| compound | space group | functional | heat of formation [eV/atom] |
|---|---|---|---|
| BiGaO6Se | P312 | RPA@r2SCAN | -1.28 |